Calculated properties

According to r2SCAN+rVV10, Al(100) grown on KI(100) (remark: this method failed a lab check: work of separation) has a W_sep of 0.267 J/m^2.

At the r2SCAN+rVV10 level, KMgF3(100) grown on La2O2Te(102) shows a W_sep of 1.03 J/m^2, a minimum atom–atom distance between film and substrate of 2.02 Å and an interface dipole potential of 0.0851 eV.